DFT results

DFT-r2SCAN gives MnNiSi2 (P21) a shear modulus of 110 GPa, a Young's modulus of 276 GPa, a Poisson ratio of 0.25, a density of 6.26 g/cm³, a hydrostatic bulk modulus of 185 GPa and a universal anisotropy index of 0.03. DFT-r2SCAN predicts that Rb2BaP4O12 (I-4, #82) has a gap slope with pressure of 114 meV/GPa, a calculated gap slope with log volume of -2.62 eV, a calculated least direct gap slope with log volume of -2.27 eV and a hydrostatic bulk modulus of 23.1 GPa. DFT-r2SCAN gives Y5Ru2Sb (I4/mcm, #140) a states at Fermi level with spin-orbit coupling of 0.82 per eV per atom. DFT-r2SCAN gives ZrRh (Cmcm) a plasma frequency of 3.90 eV, a rms Fermi velocity of 5.16 ×10⁵ m/s, a resistivity times mean free path of 17.3 ×10⁻¹⁶ Ω m², a lowest plasma frequency of 2.37 eV, a highest plasma frequency of 5.12 eV and a resistivity times mean free path along best axis of 10.3 ×10⁻¹⁶ Ω m². DFT-r2SCAN gives Mg4TaPt5 (P4/mmm, #123) a calculated band gap of 0.00 eV. DFT-r2SCAN predicts that GdRuGe (Pnma, #62) has a bulk modulus of 126 GPa. r2SCAN+rVV10 gives Cs5BiO4F2 (Amm2, #38) an electrons per atom (filled shells, Cs 5p) of 5.9, a band centre from the valence band top (filled shells, Cs 5p) of -6.61 eV, an electrons per atom (filled shells, Bi 6s) of 1.0, a band centre from the valence band top (filled shells, Bi 6s) of -7.61 eV, an electrons per atom (filled shells, Bi 6p) of 1.3 and a band centre from the valence band top (filled shells, Bi 6p) of -2.38 eV. DFT-HSE06 gives C8H16Au2N8Zn (C2/m, #12) a calculated least direct gap of 2.71 eV, a calculated band gap with spin-orbit coupling of 2.52 eV and a calculated least direct gap with spin-orbit coupling of 2.52 eV. DFT-r2SCAN predicts that Zr3NiSb7 (Pnma) has a states at Fermi level with spin-orbit coupling of 0.27 per eV per atom. DFT-r2SCAN predicts that the 121Sb Mössbauer spectrum of Cu3SbS3 (P21/c) has a mean isomer shift against InSb of -4.76 mm/s. r2SCAN+U gives Li2TiV3O8 (R-3m, #166) a volume of 10.2 Å³/atom. DFT-r2SCAN predicts that PdAg2 (C2/m, #12) has a mean Bader basin volume (Pd) of 16.7 Å³ and a mean Bader basin volume (Ag) of 16.2 Å³. r2SCAN+rVV10 gives BaPaAs2 (R-3m, #166) a site moments (Pa) of 0.75 μB and a site moments (As) of -0.03 μB. r2SCAN+U predicts that CaMnTeO6 (P312, #149) has an electron mass (in the ab plane) of 7.4 m_e and an electron mass (along c) of 6.2 m_e. DFT-r2SCAN predicts that Ir3Au2In8 (Cmmm, #65) has a unscreened plasma energy of free electrons of 4.77 eV, a least unscreened plasma energy over polarisations of 4.56 eV, a lowest plasmon of 12.26 eV, a plasmonic quality −ε1/ε2 at 633 nm of 0.22, a sunlight absorbed by an opaque piece of 40 % and a daylight through a 10 nm film of 30 %. DFT-r2SCAN predicts that Pd13Pt2 (P-1, #2) has a mean Bader basin volume (Pd) of 14.8 Å³ and a mean Bader basin volume (Pt) of 16.7 Å³.